Computed values

PBEsol run on S4ScSi4V2Y (#107), under biaxial strain of +2.4% in the (001) plane, other dimensions fixed finished: N(E) within ~0.4 eV of EF = 0.473 states/eV per atom, strain energy = 15.96 meV atom⁻¹, avg. in-plane stress (+ = tension) = 6.623 GPa
PBE run on B8OsRu3 (#38) finished: N(E) within ~0.4 eV of EF = 0.233 states/eV per atom
r2SCAN+SOC run on C9Si3Sn4 (#156), biaxial ε∥ = +0.8%, (0001) plane finished: N(E) within ~0.4 eV of EF = 0.147 states/eV per atom
PBEsol run on EuC6 (P63/mmc) (remark: doubtful) finished: N(E) within ~0.4 eV of EF = 0.337 states/eV per atom
PBE run on CGe3Si6Sn2 (#8), biaxial ε∥ = -2.25%, (001) plane finished: N(E) within ~0.4 eV of EF = 0.147 states/eV per atom, strain energy = 9.162 meV atom⁻¹, avg. in-plane stress (+ = tension) = -2.893 GPa
PBE run on ordered Mo5Ge1.5Si1.5 (#42), -1.6% uniaxial strain parallel to [100] finished: N(E) within ~0.4 eV of EF = 0.681 states/eV per atom, strain energy = 3.865 meV atom⁻¹, applied uniaxial stress (σ > 0 for tension) = -5.210 GPa
PBE run on magnetite (Fe3O4) (Fd-3m), +1.6% biaxial strain in the (001) plane finished: N(E) within ~0.4 eV of EF = 0.495 states/eV per atom, maximum site-projected spin moment = 3.525 μ_B [expt.: unstrained Fe3O4 (Fd-3m): ordered moment 4 μB (powder, for Fe, 298 K, A (tetrahedral) site, room temperature uncertain)]
PBE run on BiSe2 (#205) (remark: doubtful) finished: N(E) within ~0.4 eV of EF = 0.805 states/eV per atom
LDA run on Hf2N3Nb (#65) (remark: doubtful) finished: N(E) within ~0.4 eV of EF = 0.368 states/eV per atom
r2SCAN run on ordered W0.375Mo0.625N (#12) (remark: doubtful: the cells may differ in a second way, such as a distortion that only some of them made, so their differences needn't come from the stated change) finished: N(E) within ~0.4 eV of EF = 0.418 states/eV per atom, relative energy vs. Cm ordering = 29.02 meV atom⁻¹
LDA run on C7GeSn8 (#156), under biaxial strain of +1.6% in the (0001) plane, other dimensions fixed finished: N(E) within ~0.4 eV of EF = 0.129 states/eV per atom
PBEsol run on LiSr3IrO6 (R-3c), -0.5% biaxial strain in the (0001) plane finished: N(E) within ~0.4 eV of EF = 0.401 states/eV per atom, electron spin polarization in an energy window around EF = -47.09 %, maximum site-projected spin moment = 1.062 μ_B, strain energy = 0.607 meV atom⁻¹, avg. in-plane stress (+ = tension) = -1.194 GPa
AM05 run on RuIr3O8 (R-3), -0.8% biaxial strain in the (0001) plane (remark: doubtful) finished: N(E) within ~0.4 eV of EF = 0.574 states/eV per atom
optB88-vdW run on Ag3Au2Ga2In5 (#8) finished: N(E) within ~0.4 eV of EF = 0.322 states/eV per atom
r2SCAN run on HfN3NbTi (#164), +1.5% uniaxial strain parallel to [0001] finished: N(E) within ~0.4 eV of EF = 0.391 states/eV per atom, strain energy = 2.192 meV atom⁻¹, applied uniaxial stress (σ > 0 for tension) = 4.386 GPa
r2SCAN run on NbSi8Ta2Ti (#21), biaxial ε∥ = -3.6%, (010) plane finished: N(E) within ~0.4 eV of EF = 0.268 states/eV per atom
PBEsol run on Mg5Co9As7 (P-6) finished: N(E) within ~0.4 eV of EF = 0.716 states/eV per atom
PBEsol run on PdSe2 (Pa-3) finished: N(E) within ~0.4 eV of EF = 0.583 states/eV per atom
LDA run on Ir2O8TaW (#35) finished: N(E) within ~0.4 eV of EF = 0.296 states/eV per atom
AM05 run on ordered Sn0.5Ge0.5Pb6 (#160) finished: N(E) within ~0.4 eV of EF = 0.303 states/eV per atom
PBEsol run on WPt6Al6 (Cm), -1% biaxial strain in the (001) plane finished: N(E) within ~0.4 eV of EF = 0.409 states/eV per atom, strain energy = 2.252 meV atom⁻¹, avg. in-plane stress (+ = tension) = -2.064 GPa
LDA run on NbReS8W2 (#25), biaxial ε∥ = -0.8%, (010) plane finished: N(E) within ~0.4 eV of EF = 0.361 states/eV per atom
PBE run on C3N5Ta8 (#47), ordered Pmmm structure with 58% unlike-atom pairs finished: N(E) within ~0.4 eV of EF = 0.344 states/eV per atom
TPSS run on Ba2FeNbO6 (#123), ordered P4/mmm structure with 67% unlike-atom pairs finished: N(E) within ~0.4 eV of EF = 0.179 states/eV per atom, electron spin polarization in an energy window around EF = -42.98 %, maximum site-projected spin moment = 3.658 μ_B